La3Au2As4 [C2/m, #12] by vdW-DF3-opt2 (remark: doubtful: it includes the strain energy of another functional's geometry) => formation energy -1.03 eV per atom
NbSe2 [P63/mmc, #194], arsenic atom occupying a niobium lattice site (AsNb) (site 1 of 2), site fraction 1/12 by rVV10 => N(E) within ~0.4 eV of E_F 0.641 states/eV per atom